Formula & Symmetry & Theory & Polycrystalline longitudinal sound velocity [km s⁻¹] & Polycrystalline shear wave velocity [km s⁻¹] & Debye temperature (elastic) [K] \\
\hline
Ir4CuPd3 & C222 & DFT-PBEsol & 5.159 & 2.697 & 373.9 \\
IrMnSnTi & F$\bar{4}$3m, No. 216 & PET-OMat-S (machine-learned potential) & 5.455 & 2.950 & 396.5 \\
Al$_{12}$Ti & Im$\bar{3}$, No. 204 & PET-OMat-S (machine-learned potential) & 6.532 & 3.368 & 435.5 \\
La4AlInO & I4mm & DFT-HSE06 & 4.000 & 2.212 & 236.7 \\